## tetragonal MnFe₂Al₃ (space group P4/mmm)
HSE06 hybrid DFT results
remark: doubtful: it relaxed to a cell whose proportions differ from the given one's by over 8%
lowest optical phonon at the zone centre (negative if imaginary): -522.9 cm⁻¹

## Y2ZnSi2 (space group Immm)
HSE12s results
lowest optical phonon at the zone centre (negative if imaginary): 90.88 cm⁻¹